First-principles data

Crystal & Space group & System & experiment & Theory & Remark & Result \\
\hline
tetragonal ScPd7As2(100) surface & I4/mmm, #139 & 4.0 Å film & - & HISS & - & density of states within about 0.2 eV of the Fermi level 0.313 states/eV per atom \\
tetragonal Ti2IrNiCu2Al2 & P-4m2, #115 & - & - & r²SCAN & - & lattice constant a 4.231 Å; lattice constant c 6.002 Å \\
cubic Sc2Ir6B(111) surface & Fm-3m, #225 & 13.8 Å film & - & r²SCAN & - & work function 5.16 eV \\
triclinic In2Al4As3Sb3 & P1, #1 & P-for-As substitution (next to 3 Al and 1 In), 1 in 6 & - & r²SCAN & - & substitution energy 0.04 eV \\
tetragonal SrNi2P2(100) surface & I4/mmm, #139 & 15.6 Å film & bulk SrNi2P2 (phase not stated): band gap = 0 eV (a metal, no gap) & LDA & - & calculated band gap 0.00 eV \\
orthorhombic Mn2Pt6Ni(001) surface & Fmmm, #69 & 5.8 Å film & - & PBEsol+DMFT & not the ground state & calculated band gap 0.00 eV \\
trigonal HfTiSe2Te2 & P3m1, #156 & P-for-Te substitution (site 2 of 4), 1 in 12 & - & HSE06+D3(BJ) & - & density of states within about 0.4 eV of the Fermi level 0.177 states/eV per atom \\
YPd4Sb2 & P42/mnm & (001) surface, 6.5 Å film & - & GGA-PBEsol & - & work function 4.38 eV \\